Calculated properties

1. Hf-O bond breaking by H$_2$PO$_4$⁻(aq) in HfO$_2$ modeled as a Hf(OH)$_3$-OHf(OH)$_3$ cluster, 3 added explicit waters, c(etchant) = 1 mol/L, via initial addition of the new group to the metal: ωB97M-V/SMD//B3LYP-D4 (remark: this method missed its lab check; the metal has fewer neighbors than in many solids, so may react far more easily than its film; the metal may hold too few waters; ωB97M-V's barriers on metals are below measured ones; forms with a further bridge, which can be much lower, were left out) implicit solvation term in ΔG‡ (25 °C) -70.9 kJ mol⁻¹, ΔZPVE term in ΔG‡ (25 °C) -4.9 kJ mol⁻¹, finite-temperature enthalpy correction to the Gibbs free energy barrier (without ZPVE) at 25 °C 0.7 kJ mol⁻¹, entropic contribution (−TΔS‡) to the Gibbs free energy of activation at 25 °C -4.4 kJ mol⁻¹